DFT results

We ran r²SCAN with HSE06 band edges on tetragonal Sm2Ti2O5S2 (I4/mmm, No. 139) and found that its n-type Fermi-level limit below the conduction band edge is -0.89 eV.

We ran hybrid DFT (HSE06) on the (110) surface of AgCu2AsS4 (I-42m) (ending in S over 2 Cu, from the bulk band edges) and found that its EA is 5.06 eV.

We ran r²SCAN+rVV10 with HSE06 band edges on the point defect F_{Te} in orthorhombic ZnBeTe2 (Pmn21, No. 31) (Wyck. 2a, frac. coords. 0 0.39 0.27) and found that its zero-phonon transition energy for hole capture by the q = 0 defect is 1.61 eV, its Franck–Condon relaxation energy on hole trapping by the 0 charge state is 0.82 eV, its mean phonon energy ħω for hole capture at q = 0 is 18 meV, its Huang–Rhys factor (lower bound) for hole capture in the 0 charge state is 45.7, its classical barrier for nonradiative hole capture in charge state 0 is 0.19 eV and its photoluminescence peak energy for radiative recombination of a valence-band hole with the defect in charge state 0 is 0.79 eV.

When the (100) facet of monoclinic RbMnP2O7 (P21/c, No. 14) (O-terminated, with PO and 2 O beneath, from the bulk band edges) is calculated with hybrid DFT (HSE06), the EA is 7.21 eV.

When the (111) facet of pyrochlore bismuth platinate (terminated by 3 O, with BiPt3 beneath, from the bulk band edges) is calculated with hybrid DFT (HSE06), the EA is 3.09 eV.

We ran DFT (r2SCAN) on the (001) facet of orthorhombic TbNiGe3 (Cmmm, No. 65) (NiGe2-terminated, with TbGe beneath) and found that its vacuum work function is 5.06 eV.

We ran DFT (r2SCAN) on the (110) facet of orthorhombic V (vanadium) (Pmma, No. 51) (terminated by a half-occupied layer of V, with V beneath) and found that its outward shift δz of outer V atoms with respect to mid-slab is -0.28 angstrom.

When the (110) facet of monoclinic Fe6Ga5 (C2/m, No. 12) (terminated by a half-occupied layer of Fe, with FeGa beneath) is calculated with DFT (r2SCAN), the vacuum work function is 4.27 eV.

When interstitial Cu in Sn2O(SO4) (P-421c) is calculated with r²SCAN with HSE06 band edges (remark: further charges may be stable), the zero-phonon transition energy for hole capture by the q = -1 defect is 2.66 eV, the Franck–Condon relaxation energy on hole trapping by the -1 charge state is 0.86 eV, the mean phonon energy ħω for hole capture at q = -1 is 44 meV, the classical barrier for nonradiative hole capture in charge state -1 is 0.93 eV, the photoluminescence peak energy for radiative recombination of a valence-band hole with the defect in charge state -1 is 1.80 eV and the 300 K emission peak width (FWHM) for capture of a VBM hole by the -1 charge state is 0.55 eV.

We ran DFT (r2SCAN) on the (001) surface of Rh2Al9 (P21/c) (ending in Rh over 2 Al and, on the other side, ending in Al over 3 Al) and found that its γ_avg is 1.53 J m⁻² and its mean tensile surface stress averaged over in-plane directions is 0.6 N/m.

When the (311) facet of cubic LiMgAuSn (F-43m, No. 216) (Mg-terminated, with Au beneath and, on the other side, Li-terminated, with Sn beneath) is calculated with DFT (r2SCAN), the γ_avg is 0.54 J m⁻² and the mean tensile surface stress averaged over in-plane directions is 1.8 N/m.

When the (010) facet of orthorhombic Ti3SnO8 (Immm, No. 71) (terminated by 2 O, with Ti3SnO4 beneath) is calculated with DFT (r2SCAN), the surface energy per unit area is 0.86 J m⁻².